Computed values

We ran r2SCAN meta-GGA on a configurationally random alloy of AuxPt1−xAl2 (x = 0.238) (Fm-3m) and found that its ΔH_mix is -4.6 meV/atom, its solid-solution interaction parameter W is -0.077 eV per shared site, its density is 7.94 g/cm³ and its volume expansion relative to Vegard's rule is 0.1 %. We ran r2SCAN meta-GGA on a configurationally random alloy of ZrxV1−xO2 (x = 0.625) (P2_1/c) (remark: The cell didn't keep the structure that is given, since its atoms lie 0.33 Å (rms) from their sites, so its values are those of a distorted form) and found that its ΔH_mix is 31.8 meV/atom, its solid-solution interaction parameter W is 0.407 eV per shared site, its net spin moment m_s is 0.12 μ_B/atom, its density is 5.45 g/cm³ and its volume expansion relative to Vegard's rule is 2.1 %. When a (100)-oriented surface of IrMo2B2 (Pnnm) (Mo termination above IrB2) is calculated with r2SCAN meta-GGA, the WF is 4.59 eV. When the (111) surface of La2Pt3Ge (Pmm2) (ending in PtGe over 2 La) is calculated with r2SCAN meta-GGA, the WF is 3.44 eV. We ran r2SCAN meta-GGA on a dilute Ba dopant in Mn2Ge (P6_3/mmc) (remark: it replaces Mn; with a chemical potential of -0.09 eV for the replaced atom) and found that its enthalpy of solution from the pure element is 3.28 eV. When a (110)-oriented surface of CdPb2O2Cl2 (C2/m) (Cl termination above PbO, from the bulk band edges) is calculated with r2SCAN+rVV10, the EA is 3.83 eV. When Bi2Se3O10 (C2/c) is calculated with r2SCAN meta-GGA, the heat of formation is -1.01 eV atom⁻¹. We ran r2SCAN+rVV10 on PaRbH2Cl8 (P-1) and found that its heat of formation is -1.72 eV atom⁻¹. We ran r2SCAN+U on a (11-22)-oriented surface of NbCrBa2O6 (P6_3/mmc) (O (out of BaO3) termination above a half-occupied layer of BaO, O, Nb, BaO2 (out of BaO3), Cr, BaO3, Cr, BaO3, Nb, O, BaO, O, Nb, BaO3 and Cr) and found that its position of filled surface states above the valence band edge is 0.32 eV, its lowest empty surface level below the bottom of the conduction band is 0.25 eV and its direction-averaged surface stress (tensile positive) is 0.0 N/m. We ran r2SCAN+rVV10 on a (150)-oriented surface of Bi2Sr3O (Cmcm) (O termination above Bi) and found that its outward shift δz of outer O atoms with respect to mid-slab is -0.29 Å. We ran HSE06 hybrid DFT on As-site Ge (Ge_As) in Ba3As2P4O16 (C2/c) and found that its ε(1+/1-) − E_v is 2.50 eV and its E_c − ε(1+/1-) is 3.66 eV. We ran HSE06 hybrid DFT on a (111)-oriented surface of barium cuprate (Cmcm) (a half-occupied layer of Cu termination above O, from the bulk band edges) and found that its EA is 2.68 eV.